With PBEsol ΔSCF on HSE06 geometries, we obtain for a Si atom (bonded to 2 O at 1.66 to 1.73 Å and 1 C at 1.99 Å; 2.7 Å from the defect's centre; 1.4 Å into the amorphous SiO2 from the interface) at interstitial C (charge -1; spin moment 1 μB; 0.9 Å into the 4H-SiC from the interface) in a stack of SiO2 on (1-100) 4H-SiC (remark: atoms' shifts narrowly missed their lab check; one small model of the interface; includes a wider rearrangement of the stack; atoms move off their sites; the frozen core made Si's shifts 12% too large in test molecules) an initial-state contribution to the Si 2p core-level shift relative to the same atom without the defect of -1.45 eV and a final-state term of ΔEB(Si 2p) relative to the same atom in the defect-free model of -0.24 eV.